Simulation summary

crystal	space group	system	functional	remark	result	experiment
MgTe	F-43m	-	r²SCAN	-	bulk modulus 38 GPa	-
YSc2In2N5	Imm2, No. 44	+0.8% biaxial strain in the (001) plane	HSE	-	computed min. direct gap 2.509 eV	-
GeHf2C2Sn	Imm2, No. 44	-	GGA-PBEsol	-	ρ_calc 8.447 g/cc; average distance from each atom to its closest neighbor 2.245 angstrom; cell parameter a 3.590 angstrom; lattice parameter b 11.22 angstrom; unit cell dimension c 5.585 angstrom; mean bond length between the Hf site and its 3 nearest neighbours 2.149 angstrom	-
NbW	P21/m, No. 11	at 12 GPa	LDA (VWN)	doubtful: it includes the strain energy of another functional's geometry	enthalpy relative to the Cmmm phase 0.110 meV atom⁻¹	-
Mo2Se3Te	P3m1, No. 156	-0.75% biaxial strain in the (0001) plane	PBE+D3(BJ)	-	volume per atom 20.5 Å3/atom	-
InSc2BN4	P3m1, No. 156	-	r²SCAN	-	ρ_calc 4.369 g/cc; average distance from each atom to its closest neighbor 1.910 angstrom; cell parameter a 3.392 angstrom; unit cell dimension c 10.36 angstrom; mean bond length between the Sc site and its 4 nearest neighbours 2.068 angstrom	-
Hf3Si3N8	C2, No. 5	-	PET-OMat-S (machine-learned potential)	-	formation energy -1.25 eV per atom	-
MgZnO2	P-6m2, No. 187	-	GGA-PBEsol	-	wavenumber of the lowest-lying optical phonon at the Brillouin zone centre (negative if imaginary) 197.2 cm-1; direction-averaged optical dielectric constant 3.918; polarization-averaged long-wavelength refractive index 1.979	-
Al4P3As	Amm2, No. 38	+2.4% uniaxial strain along [010], other dimensions held	GGA-PBEsol	-	harmonic average of the effective mass of holes over crystal directions 0.306 m₀; ΔE vs. the undeformed cell 5.501 meV atom⁻¹; applied uniaxial stress (σ > 0 for tension) 3.433 GPa	-
V3Sb7	Im-3m	-	GGA-PBEsol	-	formation energy -0.03 eV per atom	-
Sc2InAlO6	R3	-	SevenNet-0 (machine-learned potential)	-	elastic stiffness constant C44 77.05 GPa; νH 0.310; longitudinal sound speed in the polycrystalline material 7.593 km/s; transverse sound velocity vt of the polycrystalline aggregate 3.982 km/s; θD^el 589.9 K	-
Nb4VC5	R-3m	-	optB88-vdW	doubtful: it includes the strain energy of another functional's geometry	formation energy -0.62 eV per atom	-
3C-SiC	F-43m	-1.2% uniaxial strain along [001]	DFT-LDA	-	ρ_calc 3.304 g/cc; average distance from each atom to its closest neighbor 1.871 angstrom; shortest center-to-vertex distance in the Si coordination polyhedron 1.871 angstrom; longest Si–X distance (X = first-shell neighbor) 1.871 angstrom; mean lateral strain ε_lat 0.323 %	unstrained SiC (β, cubic, F-43m): density 3.21 g/cm³ (theoretical)
GaVS4	Cmmm, No. 65	at 2.5 GPa	GGA-PBEsol	-	ΔV/V0 -2.712 %	-
Ge2SnTiO6	P4/mmm	-	SevenNet-0 (machine-learned potential)	-	wavenumber of the lowest-lying optical phonon at the Brillouin zone centre (negative if imaginary) -284.1 cm-1	-
In3Se2S	Cm, No. 8	-	SevenNet-0+D3(BJ) (machine-learned potential)	-	wavenumber of the lowest-lying optical phonon at the Brillouin zone centre (negative if imaginary) 28.65 cm-1	-
In4AlGaAs4Sb2	P3m1, No. 156	-2.4% uniaxial strain along [1-100]	PET-OMAD-S (machine-learned potential)	-	volume per atom 28.1 Å3/atom	-
TaNbN2	P-6, No. 174	-	GGA-PBEsol	-	volume per atom 11.2 Å3/atom	-
LiGaF4	R-3m, No. 166	-	HSE06@PBE	-	computed min. direct gap 6.767 eV	-
Fe2Si	P63/mmc, No. 194	-	GGA-PBEsol	-	cell parameter a 3.951 angstrom; unit cell dimension c 4.801 angstrom; ρ_calc 7.153 g/cc; average distance from each atom to its closest neighbor 2.321 angstrom	Fe2Si (phase not stated): density 7 g/cm³
Ba2TiPbO6	P4/mmm, No. 123	-	r²SCAN	-	computed energy gap 0.42 eV	-
BAs	-	freestanding sheet	DFT-LDA	-	wavenumber of the lowest-lying optical phonon at the Brillouin zone centre (negative if imaginary) 209.0 cm-1	-
α-NaAlO2	R-3m	-	GGA-PBE	-	ρ_calc 3.487 g/cc; average distance from each atom to its closest neighbor 2.058 angstrom; cell parameter a 2.900 angstrom; unit cell dimension c 16.08 angstrom; mean bond length between the Na site and its 6 nearest neighbours 2.364 angstrom	density 3.61 g/cm³ (α-NaFeO2 type, high-pressure form, synthesised at 110 kbar and 900 C), a = 2.868, c = 15.88 Å (α-NaFeO2 type, high-pressure form, synthesised at 110 kbar and 900 C)
GaSb	-	+1.6% biaxial strain in the (110) plane	PBE+D4	-	ΔE vs. the undeformed cell 5.505 meV atom⁻¹; average in-plane normal stress (+ tensile, − compressive) 1.625 GPa	-
AlIn3Sb2Bi2	Fmm2	+2% uniaxial strain along [010]	GGA-PBE	-	cell parameter a 9.575 angstrom; lattice parameter b 9.874 angstrom; unit cell dimension c 10.05 angstrom; ρ_calc 7.219 g/cc; average distance from each atom to its closest neighbor 2.954 angstrom; shortest center-to-vertex distance in the Al coordination polyhedron 2.843 angstrom	-
In2Ga4ScAlSe12	P1	+1.5% biaxial strain in the (010) plane, other dimensions held	PBEsol0	doubtful: it includes the strain energy of another functional's geometry	ΔE vs. the undeformed cell 7.148 meV atom⁻¹	-
TiSi2C3	P3m1, No. 156	-4.5% biaxial strain in the (0001) plane, other dimensions held	GLLB-SC	-	electron effective mass m* 1.01 m₀	-
TaN	P63mc, No. 186	-	GGA-PBEsol	-	D(E) averaged from about 0.2 eV below to about 0.2 eV above EF 0.229 states/eV per atom; Fermi-surface average of vF 3.148 10⁵ m/s	-
Y2Sc2GaN5	Cm, No. 8	on the lattice of Y2Sc2InN5	GGA-PBEsol	-	average distance from each atom to its closest neighbor 2.173 angstrom; mean bond length between the Ga site and its 6 nearest neighbours 2.361 angstrom	-
ZrPb3	I4/mmm, No. 139	-	GGA-PBEsol	-	intraband plasma frequency ωp (isotropic average) 4.800 eV; free-carrier plasma energy in the c direction 4.708 eV; direction-averaged ρλ 14.03 10⁻¹⁶ Ω m²; in-plane ρλ product 14.38 10⁻¹⁶ Ω m²; ρ0λ along c 13.38 10⁻¹⁶ Ω m²	-
Al3PAs2	P3m1, No. 156	-	GGA-PBEsol	-	transverse sound velocity vt of the polycrystalline aggregate 3.554 km/s; θD^el 420.1 K	-
Pd5ZnSe	P4/mmm, No. 123	-	r²SCAN+rVV10	-	volume per atom 15.4 Å3/atom	-